Computed values

When the homogeneous gas reaction Nb(CH$_3$)$_3$Cl$_2$ + SiH$_3$ → Nb(CH$_3$)$_3$Cl + SiH$_3$Cl (abstraction route) is calculated with PW6B95-D3(BJ)//ωB97X-D3(BJ) (remark: the same calculation in ωB97M-V missed its lab check on transition metals' reaction enthalpies), the reaction enthalpy at 298 K is -79.5 kJ/mol. When the gas-phase reaction RuO3 → RuO + O2 is calculated with RPBE//PBE0-D3(BJ) (remark: not checked against measurements; spin-orbit coupling is treated only roughly), the reaction enthalpy at 298 K is 479.2 kJ/mol. We ran PBE0-D3(BJ)//ωB97X-D3(BJ) on the metathesis reaction GaF$_3$ + BCl$_3$ → GaClF$_2$ + BCl$_2$F in the gas phase (remark: not checked against measurements) and found that its reaction enthalpy at 298 K is -93.6 kJ/mol. When the gas-phase reaction RuCp(allyl)(CO) + NH3 → RuCp(NH2)(CO) + propene is calculated with ωB97M(2)//PBE0-D3(BJ) (remark: not checked against measurements), the reaction enthalpy at 298 K is 105.0 kJ/mol. We ran r2SCAN-D4//PBE0-D3(BJ) on the gas-phase reaction BiBr3 + H2O → BiBr2(OH) + HBr (remark: not checked against measurements) and found that its reaction enthalpy at 298 K is 76.9 kJ/mol. We ran PBE0-D3(BJ) on the gas-phase reaction PdCp2 + H2O → PdCp(OH) + CpH (remark: not checked against measurements; a ground state's spin is unsure) and found that its reaction enthalpy at 298 K is 127.8 kJ/mol and its reaction entropy at 298 K and 1 bar is 36 J/(mol K). When the homogeneous gas reaction TiBr$_4$ + CH$_3$ → TiBr$_3$ + CH$_3$Br (abstraction route) is calculated with PW6B95-D3(BJ)//ωB97X-D3(BJ) (remark: the same calculation in ωB97M-V missed its lab check on transition metals' reaction enthalpies), the reaction enthalpy at 298 K is 0.4 kJ/mol. We ran PBE0-D3(BJ) on the gas-phase reaction AlH2(SH) → AlH + H2S (remark: not checked against measurements) and found that its reaction enthalpy at 298 K is 234.7 kJ/mol and its reaction entropy at 298 K and 1 bar is 125 J/(mol K). When the gas-phase ligand exchange ScBr3 + Si2H6 → ScHBr2 + SiH3SiH2Br is calculated with PW6B95-D3(BJ)//ωB97X-D3(BJ) (remark: not checked against measurements), the reaction enthalpy at 298 K is 139.0 kJ/mol. When the gas-phase reaction SiCl3(NHEt) → SiCl3(NH2) + C2H4 is calculated with r2SCAN-D4//PBE0-D3(BJ) (remark: not checked against measurements), the reaction enthalpy at 298 K is 75.1 kJ/mol. When the gas-phase reaction Al(CH3CH(CH3)O)(C2H5)2 → Al(C2H5)2 + CH3CH(CH3)O is calculated with r2SCAN-D4//PBE0-D3(BJ) (remark: not checked against measurements), the reaction enthalpy at 298 K is 462.7 kJ/mol. When the gas-phase reaction Ti(OMe)4 + SiH4 → TiH(OMe)3 + SiH3(OMe) is calculated with r2SCAN-D4//PBE0-D3(BJ) (remark: not checked against measurements), the reaction enthalpy at 298 K is 74.1 kJ/mol. We ran CCSD(T)//PBE0-D3(BJ) on the gas-phase reaction Ir(Me-amd)(C2H4)2 + NH3 → Ir(NH2)(C2H4)2 + HMe-amd (Me-amd: N,N'-dimethylacetamidinato) (remark: not checked against measurements) and found that its reaction enthalpy at 298 K is 148.1 kJ/mol. When GeCl$_4$ + SiH$_2$ → GeCl$_3$SiH$_2$Cl (insertion, gas phase) is calculated with r2SCAN-D4//ωB97X-D3(BJ), the reaction enthalpy at 298 K is -296.7 kJ/mol. When the gas-phase reaction HfF4 → HfF3 + F is calculated with CCSD(T)//PBE0-D3(BJ) (remark: not checked against measurements), the reaction enthalpy at 298 K is 674.3 kJ/mol. We ran RPBE//PBE0-D3(BJ) on the gas-phase reaction Si(CH3)3(OH) → C2H6 + Si(CH3)(OH) (remark: not checked against measurements) and found that its reaction enthalpy at 298 K is 194.0 kJ/mol. When the gas-phase reaction Sb(OiPr)3 + H2O → Sb(OH)(OiPr)2 + iPrOH is calculated with r2SCAN-D4//PBE0-D3(BJ) (remark: not checked against measurements), the reaction enthalpy at 298 K is 0.0 kJ/mol. When the gas-phase reaction TaCl3 → TaCl2 + Cl is calculated with RPBE//PBE0-D3(BJ) (remark: a ground state's spin is unsure), the reaction enthalpy at 298 K is 444.2 kJ/mol. When gas-phase NH$_3$ activation by W(CO)$_5$ through oxidative addition to yield WH(NH$_2$)(CO)$_5$ is calculated with PBE0-D3(BJ)//ωB97X-D3(BJ) (remark: the same calculation in ωB97M-V missed its lab check on transition metals' reaction enthalpies), the reaction enthalpy at 298 K is 15.5 kJ/mol. When the gas-phase reaction B(OiPr)3 + NH3 → B(NH2)(OiPr)2 + iPrOH is calculated with ωB97M-V//PBE0-D3(BJ) (remark: not checked against measurements), the reaction enthalpy at 298 K is 41.2 kJ/mol, the Gibbs energy of reaction at 298 K and 1 bar is 27 kJ/mol, the Gibbs energy of reaction at 500 K and 1 bar is 15 kJ/mol and the Gibbs energy of reaction at 700 K and 1 bar is 3 kJ/mol. When the gas-phase reaction Ru(C2H5)Cp(CO)2 + cyclo[OSiH2OSiH2OSiH2] → Ru(OSiH2OSiH2OSiH2CH2CH3)Cp(CO)2 (second reactant: a molecular model of a siloxane ring of three Si; surface modeled: silica) is calculated with r2SCAN-D4//ωB97X-D3(BJ) (remark: not checked against measurements), the reaction enthalpy at 298 K is 76.7 kJ/mol. When the gas-phase silylation reaction TiI₄ + SiH₂Cl₂ → Ti(SiHCl₂)I₃ + HI is calculated with ωB97M-V//ωB97X-D3(BJ) (remark: not checked against measurements), the reaction enthalpy at 298 K is 134.3 kJ/mol, the Gibbs energy of reaction at 100 °C and 1 bar is 134.9 kJ/mol, the Gibbs energy of reaction at 200 °C and 1 bar is 135.6 kJ/mol, the Gibbs energy of reaction at 300 °C and 1 bar is 136.2 kJ/mol and the Gibbs energy of reaction at 400 °C and 1 bar is 136.9 kJ/mol. When Nb(CH$_3$)$_3$Cl$_2$ + SiH$_2$ → Nb(SiH$_2$Cl)(CH$_3$)$_3$Cl (insertion, gas phase) is calculated with r2SCAN-D4//ωB97X-D3(BJ) (remark: the same calculation in ωB97M-V missed its lab check on transition metals' reaction enthalpies; the bond is only partly broken in the product), the reaction enthalpy at 298 K is -180.6 kJ/mol. We ran r2SCAN-D4//PBE0-D3(BJ) on the gas-phase reaction BHF2 → BF + HF (remark: not checked against measurements) and found that its reaction enthalpy at 298 K is 384.3 kJ/mol.